Calculated properties

Task: estimate the PBEsol result for In$_{3}$AlSb$_{4}$ (indium aluminum antimonide) [Pmm2] (-1.5% biaxial strain in the (100) plane).
Answer: longest distance from In to its first shell of neighbours 2.793 Å and strain normal to the (100) plane 1.124 %

Q: What does r2SCAN give for In4Ga3As3Sb4 [Cm] (at 4.5 GPa)?
A: The longest distance from In to its first shell of neighbours is 2.766 Å and the change in volume is -6.967 %.

Q: What does PBE give for In$_{4}$PAs$_{2}$Sb [Amm2]?
A: The longest distance from In to its first shell of neighbours is 2.813 Å.

Task: estimate the PBEsol result for Ga$_{2}$InAl$_{5}$Sb$_{2}$As$_{6}$ [Pm] (+2% uniaxial strain along [010]).
Answer: longest distance from In to its first shell of neighbours 2.781 Å and mean transverse strain -0.522 %

Task: estimate the PBE+D3(BJ) result for In$_{2}$O$_{2}$ClBr [Pmm2].
Answer: longest distance from In to its first shell of neighbours 2.267 Å

Q: What does PBEsol give for In5Sn [C2/m] (+0.75% biaxial strain in the (010) plane)?
A: The longest distance from In to its first shell of neighbours is 3.464 Å and the strain normal to the (010) plane is -0.909 %.

Task: estimate the PBE+D3(BJ) result for In3Se2S [Cm] (-1.5% biaxial strain in the (001) plane).
Answer: longest distance from In to its first shell of neighbours 2.791 Å and strain normal to the (001) plane 1.132 %

Task: estimate the PBEsol result for Y$_{2}$ScInN$_{4}$ (yttrium scandium indium nitride) [C2/m] (-2.4% uniaxial strain along [001]).
Answer: longest distance from In to its first shell of neighbours 2.377 Å and mean transverse strain 0.637 %